DFT results

[HSE06+D3] Lu5SbTeO12 [P1, triclinic]: mixing energy relative to Sb6TeO12 and Lu6TeO12 in the R-3 structure = 23.24 meV/atom